Simulation summary

Crystal & Symmetry & Case & Theory & Remark & Result & observed \\
\hline
Zr4CN3 & R-3m & - & DFT (r2SCAN) & - & surface energy of the lowest termination of the easiest face 1.62 J/m²; work function of the lowest termination of the easiest face 2.38 eV & - \\
Ce1 Ga2 Ni1 & Cmmm & - & DFT (r2SCAN) & the magnetic order is undecided & largest atomic moment 0.86 μB; magnetisation 0.00 T; size of the spin polarisation at Fermi level 0.00 %; lead of parallel spins over the best other order -3 meV per magnetic atom & - \\
Na1 Sb1 Te2 & R3̄m & - & r2SCAN+rVV10 & - & density 5.33 g/cm³; energy above competing phases -30 meV/atom; cohesive energy 2.75 eV/atom & Na1 Sb1 Te2 (cubic, Fm-3m): density = 5.24 g/cm³ (calculated from lattice parameters; quenched, metastable) \\
Pd2Sn & Pnma & (101) surface & DFT (r2SCAN) & - & surface energy 1.15 J/m² & - \\